DFT results

[r²SCAN] TaC (Fm-3m), free-standing 0.79 nm diameter [110] nanowire, 14 atoms per repeat, as Ta7C7, in a competing spin state with moments of up to 0.38 μB that sum to 0.93 μB (remark: magnetic here, unlike the bulk, perhaps spuriously; functionals differ widely on its moments): energy per 14-atom cell relative to the spin state with moments of up to 0.38 μB summing to 0.79 μB = -0.009 eV